Q: What does r2SCAN with HSE06 band edges give for the CaAl2/zinc oxide (000-1) contact (remark: this method failed its lab check)?
A: The barrier height Φ_Bn is -0.05 eV and the barrier height Φ_Bp is 2.55 eV.

Q: What does r2SCAN with HSE06 band edges give for the VNi3/germanium(111) contact (remark: this method failed its lab check)?
A: The barrier height Φ_Bn is 0.63 eV and the barrier height Φ_Bp is 0.02 eV.

Q: What does r2SCAN+rVV10 give for magnesium selenide (100) (Fm-3m) on top of GST124(0001) (R-3m)?
A: The interface separation energy is 0.32 J m⁻², the minimum atom–atom distance between film and substrate is 3.42 Å and the interface dipole (ID) is 0.10 eV.

Q: What does r2SCAN+rVV10 with HSE06 band edges give for AuSn(10-10) (P63/mmc) on chromium nitride (100) (Fm-3m) (remark: this method failed a lab check: a barrier's change between two metals on one substrate)?
A: The barrier height Φ_Bn is 0.54 eV and the barrier height Φ_Bp is 1.08 eV.

Q: What does r2SCAN+rVV10 with HSE06 band edges give for Ti2AlN(10-10) (P63/mmc) on SrNiF6(11-20) (R-3m) (remark: this method failed a lab check: a barrier's change between two metals on one substrate)?
A: The barrier height Φ_Bn is 0.49 eV and the barrier height Φ_Bp is 3.34 eV.

Task: estimate the dielectric-dependent PBE0 result for a 4H-SiC channel with an a-Ca0.6Al0.4O1.2 dielectric (remark: a learned potential made the glass).
Answer: theoretical dielectric film band gap (E_g) 5.992 eV

Q: What does r2SCAN+rVV10 give for SrBi2O4(100) (C2/m) on top of Ga7Te10(01-12) (R32)?
A: The interface separation energy is 0.39 J m⁻², the minimum atom–atom distance between film and substrate is 1.79 Å and the interface dipole (ID) is -1.26 eV.

Task: estimate the r2SCAN+rVV10 result for tantalum(100) (Im-3m) on top of sodium iodide (100) (Fm-3m).
Answer: minimum atom–atom distance between film and substrate 3.34 Å and interface dipole (ID) 1.88 eV

Q: What does r²SCAN give for HfC on ZnO(000-1)?
A: The interfacial energy is -3.29 J m⁻².

Q: What does r2SCAN+rVV10 give for P63/mmc Cd(0001) on Pm-3m ScAl3(111)?
A: The interface separation energy is 1.51 J m⁻², the minimum atom–atom distance between film and substrate is 3.00 Å and the contact potential difference is -0.39 eV.

Q: What does r²SCAN give for the a-HfO2–largely disordered aluminum interface, interfacial oxygen 4.5 nm⁻² (remark: a learned potential made the glass; this method failed its lab check)?
A: The effective work function (EWF) is 3.543 eV.

Q: What does r2SCAN with HSE06 band edges give for the a-ZrO2–crystalline AlTc interface (remark: a learned potential made the glass; doubtful)?
A: The barrier height Φ_Bp is 3.915 eV.

Task: estimate the r2SCAN+rVV10 result for CsAgO(101) (I4/m) on top of tantalum(V) nitride (001) (Cmcm).
Answer: interface separation energy 1.04 J m⁻², minimum atom–atom distance between film and substrate 1.97 Å and interface dipole (ID) -2.36 eV

Q: What does r2SCAN with HSE06 band edges give for the vanadium disilicide/aluminum antimonide (001) contact (remark: this method failed a lab check: a barrier's change between two contacts on one III–V crystal; this method failed a lab check: a barrier's change between two nitrides or other such compounds on Si or Ge)?
A: The barrier height Φ_Bn is 1.10 eV and the barrier height Φ_Bp is 0.47 eV.

Task: estimate the r2SCAN+rVV10 result for CuPd(110)/zinc metatitanate (0001) (ilmenite structure).
Answer: equilibrium interfacial distance d_0 1.90 Å

Q: What does r2SCAN+rVV10 with HSE06 band edges give for SrGeTeO6(0001) (P312) on a BaAgSb(10-10) (P63/mmc) substrate?
A: The band offset VBM(SrGeTeO6) − VBM(BaAgSb) is -4.29 eV and the band offset CBM(SrGeTeO6) − CBM(BaAgSb) is 0.60 eV.

Q: What does r2SCAN+rVV10 give for molybdenum ditelluride/gallium(II) sulfide bilayer?
A: The interlayer binding energy per unit area is 14.39 meV/Å², the interlayer distance d is 3.732 Å and the interfacial dipole shift is 0.028 eV.

Q: What does r2SCAN+rVV10 give for zinc silicon arsenide (110) (I-42d) on top of InGaP2(100) (P-4m2) [zincblende (110)]?
A: The interface separation work (W_sep) is 1.81 J m⁻², the d_min across the interface is 2.28 Å and the interfacial dipole step Δ_dip is -0.06 eV.

Task: estimate the r2SCAN+rVV10 with HSE06 band edges result for hafnium triselenide (001) (P21/m) on an alumina(01-12) (R-3c) substrate.
Answer: band offset VBM(HfSe3) − VBM(Al2O3) 2.30 eV and band offset CBM(HfSe3) − CBM(Al2O3) -5.07 eV

Q: What does r2SCAN+rVV10 give for P-6m2 WN(0001) on Pnma GeS(100)?
A: The minimum atom–atom distance between film and substrate is 2.31 Å and the interface dipole (ID) is 0.94 eV.

Q: What does a dielectric-dependent hybrid + SOC give for PbTi0.75Ge0.25O3/BiAl0.25Sc0.75O3 on SrTiO3(001) (remark: this method failed a lab check: barrier for electrons)?
A: The band offset CBM(BiAl0.25Sc0.75O3) − CBM(PbTi0.75Ge0.25O3) is 0.906 eV.

Q: What does r2SCAN+rVV10 give for molybdenum(111) (Im-3m) on top of YCuS2(001) (Pnma) (remark: this method failed a lab check: work of separation)?
A: The interface separation energy is 1.42 J m⁻².

Task: estimate the r2SCAN+rVV10 with HSE06 band edges result for P-4m2 InGaSb2(100) [zincblende (110)] on R3m InSe(0001).
Answer: band offset VBM(InGaSb2) − VBM(InSe) 1.20 eV and band offset CBM(InGaSb2) − CBM(InSe) 0.19 eV

Q: What does r2SCAN+rVV10 with HSE06 band edges give for SrCaSi(001) (Pnma) on a gallium fluoride (0001) (R-3c) substrate?
A: The band offset VBM(SrCaSi) − VBM(GaF3) is 7.33 eV and the band offset CBM(SrCaSi) − CBM(GaF3) is 0.41 eV.